When Au3W [Pmmn, #59] (+1.5% uniaxial strain along [010]) is calculated with r2SCAN, the unit-cell parameter a is 4.643 angstrom, the unit-cell edge length b is 6.096 angstrom, the lattice constant c is 4.795 angstrom, the calculated density is 18.96 g/cm3, the mean distance to the closest neighbouring atom is 2.764 angstrom and the distance from tungsten to the closest atom in its first coordination shell is 2.780 angstrom. We ran optB88-vdW on GeIn2S4 [I-4m2, #119] and found that its near-Fermi-level density of states (DOS, window half-width ≈ 0.2 eV) is 0.174 states/eV per atom. We ran PBEsol on Zr4CoN5 [I4/m, #87] (spins alternating (101) planes) and found that its magnetic moment is 0.00 μB per atom. When Cr2VTa5 [I4/mmm, #139] (+4.5% biaxial strain in the (110) plane, other dimensions held) is calculated with HSEsol (remark: doubtful: the average over energy may be far from the value at the Fermi level itself, and can even change the other way), the near-Fermi-level density of states (DOS, window half-width ≈ 0.2 eV) is 0.901 states/eV per atom. When Zr2Ta2C3 [C2/m] is calculated with OFR2, the near-Fermi-level density of states (DOS, window half-width ≈ 0.2 eV) is 0.294 states/eV per atom. We ran r2SCAN on Ba2OHI [C2/m, #12] and found that its mean atomic volume is 28.8 A^3/atom. Measurements on ReMnSr2O6 (double perovskite, P21/c) find a saturation moment per atom of 0.28 μB (4.2 K, at 5 T). When ReMnSr2O6 [Fm-3m, #225] is calculated with r²SCAN-L (remark: doubtful), the magnetic moment is 0.13 μB per atom. When HfTaS2Se2 [C2/m] (-0.75% biaxial strain in the (100) plane) is calculated with LDA, the near-Fermi-level density of states (DOS, window half-width ≈ 0.2 eV) is 0.356 states/eV per atom.